Calculated properties

Rb$_2$LuBiS$_4$ (P2/m), pressurized to 4 GPa / PET-OMat-S (machine-learned potential) (remark: without LO-TO splitting) / highest-frequency Γ mode without LO–TO splitting: 280 1/cm